DFT results

1. Rb2AsCl3F2 (space group P-1): r²SCAN+rVV10 minimum arsenic–fluorine bond distance d_min 1.79 angstrom, minimum arsenic–chlorine bond distance d_min 2.51 angstrom, minimum rubidium–fluorine bond distance d_min 2.99 angstrom
2. CsCdHSe2 (space group Cmme): r²SCAN+rVV10 minimum hydrogen–selenium bond distance d_min 1.80 angstrom, minimum cadmium–selenium bond distance d_min 2.66 angstrom, minimum cesium–selenium bond distance d_min 3.53 angstrom
3. Hf2CuZn3 intermetallic (space group Fmmm): DFT (r2SCAN) minimum copper–zinc bond distance d_min 2.44 angstrom, minimum hafnium–zinc bond distance d_min 2.88 angstrom
4. Ba2CuTeO6 (space group I4/mmm): r²SCAN+U minimum tellurium–oxygen bond distance d_min 1.91 angstrom, minimum copper–oxygen bond distance d_min 2.00 angstrom, minimum barium–oxygen bond distance d_min 2.81 angstrom
5. K6O(AsO4)Cl (space group F-43m): DFT (r2SCAN) minimum arsenic–oxygen bond distance d_min 1.70 angstrom, minimum potassium–oxygen bond distance d_min 2.54 angstrom, minimum potassium–chlorine bond distance d_min 3.78 angstrom
6. YZr2Ga2 intermetallic (space group P4/mbm): DFT (r2SCAN) Ga–Ga nearest-neighbor distance 2.55 angstrom, minimum zirconium–gallium bond distance d_min 2.88 angstrom, minimum yttrium–gallium bond distance d_min 3.00 angstrom
7. barium palladium bromide (Ba2PdBr6) (space group P21/c): r²SCAN+rVV10 minimum palladium–bromine bond distance d_min 2.46 angstrom, minimum barium–bromine bond distance d_min 3.23 angstrom
8. rubidium barium platinum oxide (RbBa2PtO4) (space group I4/mmm): DFT (r2SCAN) minimum platinum–oxygen bond distance d_min 1.97 angstrom, minimum rubidium–oxygen bond distance d_min 2.56 angstrom, minimum barium–oxygen bond distance d_min 2.90 angstrom
9. silver gold silicide (Ag2Au8Si) (space group Imm2): DFT (r2SCAN) minimum gold–silicon bond distance d_min 2.43 angstrom, Au–Au nearest-neighbor distance 2.83 angstrom, minimum silver–gold bond distance d_min 2.89 angstrom
10. Zr2NbPd intermetallic (space group P4/mmm): DFT (r2SCAN) minimum zirconium–palladium bond distance d_min 2.92 angstrom, minimum zirconium–niobium bond distance d_min 2.93 angstrom
11. Bi2Ge2O7 (space group C2/m): DFT (r2SCAN) minimum germanium–oxygen bond distance d_min 1.74 angstrom, minimum bismuth–oxygen bond distance d_min 2.29 angstrom
12. C10H17Cl3CuN4O (space group P-1): r²SCAN+rVV10 minimum hydrogen–oxygen bond distance d_min 0.97 angstrom, minimum nitrogen–hydrogen bond distance d_min 1.02 angstrom, minimum hydrogen–carbon bond distance d_min 1.09 angstrom, minimum nitrogen–carbon bond distance d_min 1.33 angstrom, C–C nearest-neighbor distance 1.39 angstrom, minimum nitrogen–copper bond distance d_min 1.96 angstrom
13. potassium actinium platinum oxide (KAcPtO3) (space group C2/m): DFT (r2SCAN) minimum platinum–oxygen bond distance d_min 2.03 angstrom, minimum actinium–oxygen bond distance d_min 2.48 angstrom, minimum potassium–oxygen bond distance d_min 2.81 angstrom
14. potassium iron plutonium selenide (KFePuSe3) (space group P21/m): r²SCAN+rVV10 minimum iron–selenium bond distance d_min 2.42 angstrom, minimum plutonium–selenium bond distance d_min 2.88 angstrom, minimum potassium–selenium bond distance d_min 3.28 angstrom
15. silver nickel telluride (AgNiTe) (space group P4/nmm): DFT (r2SCAN) minimum nickel–tellurium bond distance d_min 2.62 angstrom, minimum silver–nickel bond distance d_min 2.76 angstrom
16. vanadium tungsten silicide (V5W5Si6) (space group Cm): DFT (r2SCAN) Si–Si nearest-neighbor distance 2.43 angstrom, minimum vanadium–silicon bond distance d_min 2.44 angstrom, W–W nearest-neighbor distance 2.45 angstrom, minimum tungsten–silicon bond distance d_min 2.46 angstrom